Simulation summary

rutile-type IrO2, Sc replacing Ir, 1 out of 8
functional: DFT (PBEsol)
density of states within about 0.4 eV of the Fermi energy: 0.472 states/eV per atom

A15 Nb3Au
functional: SG4
density of states within about 0.4 eV of the Fermi energy: 1.158 states/eV per atom

InSnSb (space group P3m1), (11-20) surface, 8.6 Å film
functional: r2SCAN meta-GGA
surface energy σ: 0.39 J/m2

VMoC (space group P3m1), (11-20) surface, 5.9 Å film
functional: HSEsol
remark: doubtful: it includes the strain energy of another functional's geometry
surface energy σ: 3.88 J/m2

ScCuSe2 (space group P-3m1)
functional: r2SCAN meta-GGA
elastic stiffness c44: 20.08 GPa
ν (Hill average): 0.345
speed of sound (longitudinal, polycrystalline): 4.527 km/s
transverse elastic wave velocity in the polycrystal: 2.203 km/s
Debye temperature from elastic constants: 274.6 K

ThAu2In, (110)-cut slab, ~12 Å thick, outermost Au replaced by Hg
functional: r2SCAN meta-GGA
remark: doubtful
density of states within about 0.2 eV of the Fermi energy: 0.491 states/eV per atom

La4CoBi2 (space group I4/mmm, #139), (100) facet, film thickness 9.9 Å
functional: HISS
density of states within about 0.2 eV of the Fermi energy: 0.710 states/eV per atom

Sc6Si2C (space group Fm-3m), (111) surface, 10.0 Å film
functional: HSE12s
density of states within about 0.2 eV of the Fermi energy: 0.735 states/eV per atom

LiNbSe3 (space group R-3, #148)
functional: r2SCAN meta-GGA
CBM effective mass: 0.71 m_e

IrNi3B2 (space group C2/m, #12)
functional: SevenNet-l3i5 (machine-learned potential)
remark: doubtful: it relaxed to a cell whose proportions differ from the given one's by over 8%
mean atomic volume: 10.5 A^3/atom

CaTaGe (space group P4/nmm), (101) surface, 3.6 Å film
functional: optPBE-vdW
electron work function: 2.82 eV

Ta4ZnC2P (space group P-6m2, #187), Ge replacing C, 1 out of 8
functional: r2SCAN meta-GGA
density of states within about 0.4 eV of the Fermi energy: 0.321 states/eV per atom

AlAs, neutral Al-on-As antisite, periodic cell with 54 atoms
functional: mBJ
total spin moment per cell: 2 μ_B
largest single-site spin moment (m_max): 0.170 μ_B

ZrTa2Ir2Ga2 (space group R-3m, #166), neutral Ir vacancy, periodic cell with 28 atoms
functional: HSE06 hybrid DFT
density of states within about 0.4 eV of the Fermi energy: 0.389 states/eV per atom

FeCoPt4Ni2 (space group I4/mmm, #139)
functional: r2SCAN meta-GGA
calculated band gap: 0.00 eV

CaTiF6, (001)-cut slab, ~8 Å thick, outermost F replaced by Cl
functional: DFT (PBEsol)
E_vac − E_VBM: 8.16 eV

LaY2ScO6 (space group Cm, #8)
functional: HSE06 hybrid DFT
formation energy per atom: -3.57 eV/atom

In4Ga3N7 (space group Cm), As substituting for N (site 6 of 7), 1 in 21
functional: r2SCAN meta-GGA
energy of substitution: 1.86 eV

Bi2O2S (space group Pnnm), (100) surface, 3.8 Å film
functional: SOGGA
E_vac − E_VBM: 4.96 eV

BaSiSe3 (space group C2/m, #12), (001) facet, film thickness 5.3 Å
functional: HSE06 hybrid DFT
calculated band gap: 3.57 eV

Rb2TaSCl5 (space group I4mm, #107), neutral Rb vacancy, 36 atoms per supercell, pure elements as reference
functional: SevenNet-0 (machine-learned potential)
defect formation enthalpy ΔHf: 3.24 eV

LaNb2O6 (space group C2/m, #12), (110) facet, film thickness 3.7 Å
functional: HSE06 hybrid DFT
electron work function: 3.38 eV

Ti5Te4 (space group I4/m, #87), (110) facet, film thickness 14.3 Å
functional: DFT (PBEsol)
density of states within about 0.2 eV of the Fermi energy: 0.720 states/eV per atom

hexagonal YSi2, Ge replacing Si, 1 out of 16
functional: HSE06 hybrid DFT
density of states within about 0.4 eV of the Fermi energy: 0.438 states/eV per atom